* Bi₂Ag₉Y in P1̄, V_{Ag}⁰ (site 3 of 3), 36-atom cell: r²SCAN mean radial displacement of the defect's first coordination shell (positive outward) -0.130 Å, maximum displacement of a host atom from its unrelaxed position 0.315 Å